Calculated properties

At the WC level, Ti4In (Immm) shows an average DOS within approximately ±0.4 eV of the Fermi level of 1.344 states/eV per atom.

According to PBE0, VCoNiSi3 (R3m, no. 160) has a computed band gap of 1.39 eV.

At the r2SCAN level, LaNiSnGe (Cmcm, no. 63) shows an average DOS within approximately ±0.4 eV of the Fermi level of 0.411 states/eV per atom.

According to PET-OMat-S (machine-learned potential), Zr8Cu2AsP (P4/m) (2 + 2 superlattice) has a compression modulus of 113 GPa.

According to r2SCAN, Fe3CuBi2Sb2Te4 (Pm, no. 6) (1/1 SL) (remark: not the ground state) has an average DOS within approximately ±0.4 eV of the Fermi level of 0.438 states/eV per atom, a spin polarization near the Fermi level of -68.87 % and a maximum atom-resolved spin moment of 2.968 Bohr magnetons.

When SiC (3C, F-43m) is measured, the Debye temperature is 1200 K (quoted as acoustic-phonon Debye temperature, approximate). When SiC (hexagonal, P63mc) is measured, the Vickers hardness is 2500 kgf/mm² (load 50-1000 g). When SiC (phase not stated) is measured, the longitudinal speed of sound is 12000 m/s (ceramic, sintered, typical value) and the transverse speed of sound is 7.2 km/s (ceramic, armour-grade tile, density 3.155 g/cm3, ultrasonic). When SiC (α, P63mc) is measured, the Poisson's ratio is 0.168. At the PBEsol level, 2H-silicon carbide shows an elastic stiffness constant C44 of 150.0 GPa, a ν_VRH of 0.174, a hardness (Vickers, empirical estimate) of 27.88 GPa, a speed of sound (longitudinal, polycrystalline) of 12.07 km/s, a polycrystalline transverse sound velocity of 7.579 km/s and a Debye temperature from elastic constants of 1140 K.

At the LDA level, Hf3Zr3Ge2N (P31m, no. 157) (1/1 SL) (remark: doubtful: it includes the strain energy of another functional's geometry) shows an E_form of -0.60 eV/atom.

Measurements on NbO2 (P42/mnm) find a formation enthalpy of -797 kJ/mol (rutile type). At the PBEsol level, rutile niobium dioxide shows an E_form of -2.62 eV/atom.